{"compound": "LaNb2Si2C", "space_group": "P4/mmm", "method": "r2SCAN+rVV10", "highest nuclear quadrupole resonance frequency of ⁹³Nb [MHz]": 23.30}